compound  symmetry  method  cell length a [angstrom]  unit-cell parameter c [angstrom]  density ρ [g cm⁻³]  mean distance to the closest neighbouring atom [angstrom]
TaNb7N4  P3m1, trigonal  DFT-r2SCAN  3.122  19.40  8.995  2.168